At the PBEsol level, RuTi$_3$ [Cmcm] shows a formation energy per atom of -0.37 eV/atom. At the PBEsol level, Ta3WMo2 [Cmmm] shows a formation energy per atom of -0.09 eV/atom. According to r2SCAN, Mg2Ti3In [Amm2] has a formation energy per atom of 0.08 eV/atom. At the rVV10 level, V$_2$Hf$_3$S$_{10}$ [C2/m] shows a formation energy per atom of -1.37 eV/atom. According to HSE06, SnTa$_2$O$_6$ [C2/m] has a formation energy per atom of -2.53 eV/atom. At the LDA level, Hf8Au2SiGeC4 [Imm2] (remark: doubtful: it includes the strain energy of another functional's geometry) shows a formation energy per atom of -0.83 eV/atom. According to LDA, KLiTa2O6 [R3] has a formation energy per atom of -3.10 eV/atom. At the BEEF-vdW level, PtRu [P4/nmm] (remark: doubtful: it includes the strain energy of another functional's geometry) shows a formation energy per atom of -0.01 eV/atom. At the PBEsol level, In$_5$Ag$_8$Ni [Amm2] shows a formation energy per atom of -0.02 eV/atom. According to PBEsol, monoclinic Al1 Bi2 O6 Sc1 [No. 14] has a formation energy per atom of -2.29 eV/atom. At the r2SCAN level, MnMoNbTa [P4mm] shows a formation energy per atom of -0.06 eV/atom. At the r2SCAN level, aluminium niobate [C2/c] shows a formation energy per atom of -3.09 eV/atom. At the MACE-MPA-0 (machine-learned potential) level, Sc3CoRh2Pt6 [C2/m] shows a formation energy per atom of -0.87 eV/atom. According to PBEsol, YZnNiGe2 [I-4m2] has a formation energy per atom of -0.62 eV/atom. According to HSE06, Pb$_4$SrSe$_5$ [Immm] has a formation energy per atom of -0.94 eV/atom. At the SG4 level, TaMoS2Se2 [Pmc21] (remark: doubtful: it includes the strain energy of another functional's geometry) shows a formation energy per atom of -0.89 eV/atom. At the N12 level, CoZn$_3$Te$_4$O$_{12}$ [P$\bar{1}$] shows a formation energy per atom of -1.11 eV/atom. According to HSE06, lead borophosphate [P3$_2$21] has a formation energy per atom of -2.24 eV/atom. According to r2SCAN, Ga$_2$AlLa$_3$Ca$_6$N$_3$ [C2/m] has a formation energy per atom of -0.81 eV/atom. At the LDA level, Pb$_2$SrF$_6$ [Immm] (remark: doubtful: it includes the strain energy of another functional's geometry) shows a formation energy per atom of -3.04 eV/atom. At the PET-OMat-S (machine-learned potential) level, Ti$_3$AsSe$_3$ [P6$_3$/m] shows a formation energy per atom of -1.13 eV/atom. According to PET-OMAD-S (machine-learned potential), MgIn2 [Cm] has a formation energy per atom of -0.05 eV/atom. According to PET-OMat-S+D3(BJ) (machine-learned potential), Cu$_2$Mg$_2$Sr$_3$As$_4$ [P$\bar{3}$m1] has a formation energy per atom of -0.86 eV/atom. At the r2SCAN+rVV10 level, Au$_6$SrSi [R$\bar{3}$m] (remark: doubtful: it includes the strain energy of another functional's geometry) shows a formation energy per atom of -0.28 eV/atom. At the r2SCAN level, Al$_2$RhIr$_3$W$_2$ [I4mm] shows a formation energy per atom of -0.66 eV/atom. According to PET-OMat-S (machine-learned potential), Ga$_6$La$_3$SiGe$_5$ [R3] has a formation energy per atom of -0.45 eV/atom. At the HSE06 level, ScNiSi3 [Cmmm] (remark: doubtful: it includes the strain energy of another functional's geometry) shows a formation energy per atom of -0.67 eV/atom. At the r2SCAN level, PtMn$_2$Cr [P4/mmm] (remark: doubtful) shows a formation energy per atom of -0.49 eV/atom. According to r2SCAN, Sr$_2$CsO$_6$I [R3] (remark: doubtful: two programs disagree under PBEsol) has a formation energy per atom of -1.91 eV/atom. According to PET-OMat-S (machine-learned potential), InGa4P2N2Sb [Imm2] has a formation energy per atom of -0.13 eV/atom. According to SevenNet-l3i5 (machine-learned potential), AgNi$_2$Si [P4/mmm] has a formation energy per atom of -0.26 eV/atom. Experiment gives ZrO2 (baddeleyite, P21/c) a formation enthalpy of -1097.5 kJ/mol (298 K). At the SevenNet-0 (machine-learned potential) level, orthorhombic-I zirconium dioxide [Pbca] shows a formation energy per atom of -3.36 eV/atom.